Simulation summary

compound & case & method & remark & shortest distance from the molecule's Hf to the surface's Pt [angstrom] & shortest distance from the molecule's Cl to the surface's Pt [angstrom] & max. Δd/d_0 of the molecule's Hf-Cl bonds on adsorption [%] & net Bader charge on the adsorbed molecule [e] \\
\hline
bare Pt(111) & HfCl4 adsorbed, 1.07 nm² cell & r2SCAN+rVV10 & its electronic state is in doubt & 2.53 & 2.42 & 9 & 0.16 \\